Calculated properties

Sc6Ru4CuAu [I4/mmm] by MS-B86bl (remark: doubtful: it includes the strain energy of another functional's geometry) → ΔE_mix vs. P4/mmm Sc3Ru2Au and P4/mmm Sc3Ru2Cu -3.788 meV/atom